Computed values

PBE run on CoBr2, sheet (remark: not the ground state; doubtful) finished: magnetic moment = 0.33 μB per atom
WC run on Co6TaTi (space group No. 123) finished: magnetic moment = 0.51 μB per atom
HSE06 run on zincblende manganese(II) telluride, 3 GPa finished: magnetic moment = 2.50 μB per atom
r²SCAN run on CoMgO2 (space group No. 166), 8 GPa finished: magnetic moment = 0.75 μB per atom
PBE run on Fe3Ni4Pd4Pt (space group No. 25) finished: magnetic moment = 1.12 μB per atom
PBE run on Br3La3Mn (space group No. 221), ferromagnetic (remark: doubtful) finished: magnetic moment = 0.17 μB per atom
PBE run on O3ScTi (space group No. 161) finished: magnetic moment = 0.17 μB per atom
PBE+U run on EuIr3Pb6 (space group No. 63) finished: magnetic moment = 0.00 μB per atom
r²SCAN run on CrMn2O4 (space group No. 9) finished: magnetic moment = 0.00 μB per atom [experiment: CrMn2O4 (spinel): saturation moment per atom 0.154 μB]
PBE+U run on CsLiMn3O6 (space group No. 5) finished: magnetic moment = 0.27 μB per atom
PBE run on As4Fe3Na4Zn (space group No. 25), under uniaxial strain of +0.5% in the [100] direction finished: magnetic moment = 0.66 μB per atom
PBE run on Na6MnSi3P (space group P63mc) finished: magnetic moment = 0.00 μB per atom
LDA run on CuFeI4 (space group No. 8), -4.5% (001) biaxial strain, out-of-plane dimension fixed finished: magnetic moment = 0.64 μB per atom
PBE run on spinel FeCr2S4 (space group Fd-3m), at 2 GPa finished: magnetic moment = 0.29 μB per atom [experiment: FeCr2S4 (spinel, Fd-3m) at ambient pressure: saturation moment per atom 0.227 μB]
PBEsol run on CoNiRu (space group No. 107) (remark: doubtful) finished: magnetic moment = 0.39 μB per atom
r²SCAN run on LiNbO3-type FeInO3, biaxially strained by +1% in the (11-20) plane (remark: not the ground state) finished: magnetic moment = 1.00 μB per atom
PBEsol run on AlF5Ni (space group No. 12), biaxially strained by -1.6% in the (001) plane finished: magnetic moment = 0.00 μB per atom
LDA run on FeSiZn2 (space group No. 225), lattice fixed to that of Co2FeSi finished: magnetic moment = 0.00 μB per atom
PBE run on V6Ni7Si16 (space group Fm-3m) finished: magnetic moment = 0.00 μB per atom
PBEsol run on Co5AuSn2 (space group Amm2) finished: magnetic moment = 0.58 μB per atom
PBE run on Sc5Mn2B7 (space group Cmmm) finished: magnetic moment = 0.00 μB per atom
PBE+D3(BJ) run on Se4SnV (space group No. 156), lattice fixed to that of VSnS4 finished: magnetic moment = 0.17 μB per atom
PBE run on FePtGe2 (space group P21) finished: magnetic moment = 0.00 μB per atom
PW91 run on Co (space group Fm-3m) finished: magnetic moment = 1.61 μB per atom [experiment: saturation moment per atom 1.751 μB (fcc, extrapolated from measurements above the hcp-fcc transformation)]